Computed values

- tetragonal PbSi (space group I-4m2): DFT (PBE) volume per atom 24.7 Å^3/atom